DFT results

crystal; space group; case; functional; average carrier speed at the Fermi level [×10⁵ m/s]
ScOsGe; P-62m, no. 189; r2SCAN-optimized geometry; HSE; 6.45